Calculated properties

a Si dangling bond (backed by two Si and one O) near the interface of SiO2 on Si0.75Ge0.25(001) strained to Si (0.7 Å into the Si0.75Ge0.25 from interface 2, total charge 0, reaction: Si• + H2O → Si-OH + H) was studied in r2SCAN + harmonic transition-state theory (remark: one path at one site in one model; the released atom ends up bonded, not free; only H's modes are counted, with one too many at the saddle; no tunnelling; not checked against measurements), where its H/D KIE for the reverse step at 125 °C equals 0.5 and its H/D KIE for the reverse step at 400 °C equals 0.7.

an O vacancy near the interface of SiO2 on the (0001) and (000-1) faces of 4H-SiC (0.9 Å into the amorphous SiO2 from interface 1, the Si face, (0001), of 4H-SiC against SiO2, total charge +1, reaction: Si-H-Si → Si-Si + H on a nearby anion) was studied in r2SCAN + harmonic transition-state theory (remark: one path at one site in one model; the products have a lower arrangement; only H's modes are counted; no tunnelling; not checked against measurements), where its H/D KIE for the reverse step at 125 °C equals 3.2 and its H/D KIE for the reverse step at 400 °C equals 2.0.